Computed values

1. GaCu₃S₄ in Pmn2₁, neutral copper monovacancy (V_Cu), Cu-rich: r2SCAN meta-GGA formation energy E_f 1.91 eV
2. Ti₁₁Ba₂O₂₄(100) surface in P1: r2SCAN meta-GGA specific surface energy 0.78 J m-2
3. Pd₃NiCaO₈ in R3̄m: r2SCAN meta-GGA formation energy per atom -1.07 eV/atom
4. InLiS₂(120) surface in Pna2₁: r2SCAN meta-GGA specific surface energy 0.55 J m-2